DFT results

- lithium iodide in P63mc, hexagonal, -2.25% biaxial strain parallel to (0001): PBE+D3 hole mass (harmonic mean over directions) 0.904 m_e
- molybdenum phosphide in P63/mmc, hexagonal, [1-100] axis strained uniaxially by +1.5%: PET-OMAD-S (machine-learned potential) energy relative to the unstrained cell 1.970 meV/atom, uniaxial stress, positive in tension 2.969 GPa
- BiTe in F-43m: PBE+D3(BJ) density of states within about 0.2 eV of the Fermi level 0.840 states/eV per atom, mean Fermi velocity 6.073 10⁵ m/s, energy relative to the P-3m1 structure 506.3 meV/atom
- TiPt3SSe7 in Pm, monoclinic: r2SCAN+rVV10 (remark: doubtful: it includes the strain energy of another functional's geometry) energy of formation -0.6 eV per atom